DFT results

Formula & System & Method & Remark & Result \\
\hline
GaN(10$\bar{1}$0) with coadsorbed NH$_{2}$ and H, one on each first-layer Ga and N atom, respectively & O atom (in O2; bonded to O) of reacted O3 (split into H2NO (with NH2 from the slab, with no bond to the surface) and O2 (on Ga)), adsorbate coverage of 1.01 per nm² & r²SCAN ΔSCF on r²SCAN+rVV10 geometries & not checked against measurements; other products may be lower & initial-state part of the O 1s shift (relative to O bonded to 2 O in gaseous O3) -7.21 eV \\
pristine (10$\bar{1}$0)-oriented slab of wurtzite-phase ZnO & surface O atom (bonded to 2 Zn, and to W of the adsorbate; 0.3 Å above the adsorbate-free surface's top heavy atom) beside the adsorbed product of the step WF6 → WF5* + F*, adsorbate coverage of 0.75 per nm² & r²SCAN ΔSCF on r²SCAN+rVV10 geometries & its lab check passed, but had no case like this; the product may have lower forms & O 1s XPS shift due to initial-state effects, measured from the substrate's own peak 1.43 eV \\
hydroxyl-covered hexagonal La$_{2}$O$_{3}$(0001) bearing 10.0 OH groups per square nanometer & surface O atom (bonded to H and 2 La; accepting an H bond from O, donating an H bond to Cl; level with the adsorbate-free surface's top heavy atom) beside reacted SiHCl3 (split into Cl2HSi (on O) and Cl (on La)), adsorbate coverage of 0.83 per nm² & r²SCAN ΔSCF on r²SCAN+rVV10 geometries & its lab check passed, but had no case like this; one of several forms of this termination; the surface is metastable, as it has a lower form; the substrate's O line converged slowly; other products may be lower & O 1s XPS shift due to initial-state effects, measured from the substrate's own peak 1.07 eV \\
hydroxylated monoclinic HfO$_{2}$($\bar{1}$11) surface (2.3 terminal OH/nm², 2.3 bridging OH/nm²) & surface O atom (bonded to 3 Hf, and to Co of the adsorbate; 1.3 Å below the adsorbate-free surface's top heavy atom) beside the adsorbed product of the step O-H* + CoCp2 → O-Co(C5H5)* + CpH, adsorbate coverage of 0.76 per nm² & r²SCAN ΔSCF on r²SCAN+rVV10 geometries & its lab check passed, but had no case like this; the product may have lower forms & O 1s XPS shift due to initial-state effects, measured from the substrate's own peak 0.11 eV \\